4H-carborundum (P6_3mc, No. 186), As_Si-Cl_C complex, 4H polytype, charge +1, spin 1/2, on the hexagonal site of C and the hexagonal site of Si, about Cs symmetry, nucleus: Si with 4 C at 1.89 to 1.90 Å, 2.65 Å from the atom with the most spin | PBEsol on HSE06 geometries | net spin on the atom (in its Voronoi cell) 0.046 electrons
alpha-quartz SiO2 (P3221), Hf on Si's site next to N on O's site, charge +2, spin 1/2, about C1 symmetry, nucleus: Hf with 5 O at 1.87 to 2.47 Å and 1 N at 2.15 Å, part of the defect, 2.15 Å from the atom with the most spin | HSE06 | net spin on the atom (in its Voronoi cell) 0.005 electrons | net s spin on the atom (in its PAW sphere) -0.001 electrons | net d spin on the atom (in its PAW sphere) 0.001 electrons
gallium(III) arsenide, point defect Ti_Ga, charge 0, spin 1/2, about D2d symmetry, nucleus: Ga with 4 As at 2.45 to 2.46 Å, 4.04 Å from the atom with the most spin, mean of 8 alike | PBEsol on HSE06 geometries (remark: a mean over unlike nuclei or directions; another electronic state than HSE06's) | net spin on the atom (in its Voronoi cell) 0.005 electrons
alpha-Al2O3 (R-3c), Mo on Al's site, charge -1, spin 1, about C3 symmetry, nucleus: Mo with 6 O at 2.10 to 2.12 Å, part of the defect and with the most spin | r2SCAN on HSE06 geometries | net spin on the atom (in its Voronoi cell) 1.590 electrons
zinc-blende Si0.5Ge0.5, point defect Fe_Si, an ordered alloy, charge 0, spin 2, about C3v symmetry, nucleus: Si with 4 Ge at 2.40 to 2.42 Å, 3.88 Å from the atom with the most spin, mean of 3 alike | DD-PBE0 on HSE06 geometries | net spin on the atom (in its Voronoi cell) 0.009 electrons
BN (F-43m), C on B's site next to interstitial H, charge +1, spin 1/2, about C3v symmetry, nucleus: C with 1 H at 1.27 Å and 3 N at 1.44 Å, part of the defect and with the most spin | r2SCAN on HSE06 geometries | net spin on the atom (in its Voronoi cell) 0.462 electrons
monoclinic hafnium dioxide (P2_1/c, No. 14), Sr_Hf-W_Hf complex, charge +1, spin 1/2, about C1 symmetry, nucleus: Hf with 7 O at 2.01 to 2.49 Å, 2.03 Å from the atom with the most spin | DD-PBE0 on HSE06 geometries (remark: this charge is never the stable one) | net spin on the atom (in its Voronoi cell) -0.015 electrons
A-type lanthanum(III) oxide, F_O-Ge_La complex, charge -1, spin 1/2, on the O site with 4 La at a mean 2.39 Å, about C1 symmetry, nucleus: La with 7 O at 2.35 to 2.81 Å, 3.9 Å from the atom with the most spin | r2SCAN on HSE06 geometries (remark: this charge is never the stable one) | net spin on the atom (in its Voronoi cell) 0.007 electrons